Calculated properties

Q: What does r2SCAN meta-GGA give for Al1 C3 Zr4 in P63/mmc?
A: The energy cost of the most favourable interchange of two atoms of different species is 3.12 eV.

Q: What does HSE06 hybrid DFT give for Mg24 O32 Ru1 Zn7 in Pm-3m?
A: The calculated energy gap is 2.89 eV.

Task: estimate the r²SCAN+U result for the (110) surface of AlWO4 in P21/c.
Answer: surface energy γ 1.36 J/m^2

Q: What does r²SCAN+rVV10 give for Bi1 O4 Sc1 in Cmmm?
A: The net magnetic moment μ is 0.00 μB per atom.

Q: What does r2SCAN meta-GGA give for the (01-12) surface of Pd20 Te7 in R-3 (remark: on (01−12), next to Pd)?
A: The DFT-r2SCAN reaction barrier for CH4 dissociation from the adsorbed molecular precursor is 0.92 eV, the r²SCAN barrier height Eb for dissociative chemisorption of gaseous CH4 is 0.73 eV, the final-state energy for CH4 dissociation onto adjacent sites (r2SCAN) is 0.45 eV and the DFT-r2SCAN transition-state energy for bond cleavage in CH4 is 0.73 eV.

Q: What does r²SCAN+U+rVV10 give for the (100) surface of Cu1 Li1 O2 in P-1?
A: The surface energy γ is 0.46 J/m^2.

Q: What does HSEsol give for Bi2 Cd7 Mg16 Te23 in P1?
A: The calculated energy gap including spin-orbit interaction is 0.77 eV, the mass per unit volume is 4.63 g/cm³ and the decomposition energy (negative if stable) is 57 meV per atom.

Q: What does r2SCAN meta-GGA give for Ni3 Pd9 Ti4 in P-6m2?
A: The ΔEf is -0.57 eV atom⁻¹.

Task: estimate the r²SCAN+U+rVV10 result for the (100) surface of K2 O1 Pd2 S7 V2 in P21.
Answer: surface energy γ 1.26 J/m^2

Q: What does HSE06 hybrid DFT give for Ag1 Cu2 Se4 Ta1 in Pma2?
A: The calculated min. direct gap is 2.46 eV.

Task: estimate the r²SCAN+rVV10 result for MoAs23Te12Se24 in Pm.
Answer: ΔEf -0.10 eV atom⁻¹

Task: estimate the HSE06 hybrid DFT result for O4 Ru1 Sr2 in Pbam.
Answer: calculated min. direct gap 2.66 eV

Q: What does r2SCAN meta-GGA give for Mg5TeSe3S in P1?
A: The mass per unit volume is 3.21 g/cm³, the decomposition energy (negative if stable) is 23 meV per atom and the E_coh is 3.54 eV atom⁻¹.

In experiments on Mg2SiO4 (forsterite, Pnma), the optical gap is 7.5 eV (single crystal, onset of absorption, possibly excitonic, band gap may be higher, optical transmission).
Task: estimate the HSEsol result for gamma-Mg2SiO4.
Answer: calculated energy gap 7.10 eV

Q: What does r2SCAN meta-GGA give for La2Be29Si4 in P321?
A: The atomic volume is 10.4 Å^3/atom.

Task: estimate the r²SCAN+rVV10 result for N4 Sc5 Zr1 in P63/mmc.
Answer: net magnetic moment μ 0.00 μB per atom

Q: What does HSE06 hybrid DFT give for As1 Ga3 S3 in Pc?
A: The calculated min. direct gap is 2.72 eV.

Task: estimate the r2SCAN meta-GGA result for Mg2UN3 in C2/m.
Answer: mass per unit volume 7.41 g/cm³, decomposition energy (negative if stable) 28 meV per atom and E_coh 5.18 eV atom⁻¹

Q: What does G0W0@r²SCAN (with r²SCAN's spin-orbit coupling added) give for Al1 As1 Be2 Ga1 Sb1 Te2 in R3m?
A: The calculated smallest direct gap from G0W0 with spin-orbit coupling is 1.58 eV and the calculated offset of the smallest direct gap above the band gap in G0W0 with SOC is 0.21 eV.

Q: What does r2SCAN meta-GGA give for the (011) surface of Y7MoSi8O28 in P1?
A: The surface energy γ is 1.22 J/m^2.

Task: estimate the r2SCAN meta-GGA result for Sc2GaAlTe6 in Pmn21.
Answer: ΔEf -0.98 eV atom⁻¹

Task: estimate the HSE06 hybrid DFT result for Bi9VO16 in P-4.
Answer: calculated energy gap 3.16 eV

Q: What does r²SCAN+rVV10 give for Cl2 Cs1 Pr1 Te1 in Pnma?
A: The DOS effective mass of electrons mde is 1.26 mₑ, the m*_DOS,h is 2.51 mₑ, the closest approach in energy of the next band to the lowest conduction band in the vicinity of the CBM is 0.00 eV, the electron effective mass in the lightest direction is 0.37 mₑ, the maximum directional electron effective mass is 6.66 mₑ and the splitting between the spin-up and spin-down conduction band minima is 0.00 eV.

Q: What does r2SCAN meta-GGA give for the (100) surface of Sr3NiCu3 in C2/m (no spin)?
A: The surface energy γ is 0.33 J/m^2.